rock-salt barium selenide was studied in PBE, where its heat of formation equals -2.08 eV atom⁻¹. Measurements on it find a formation enthalpy of -89 kcal/mol (298.15 K).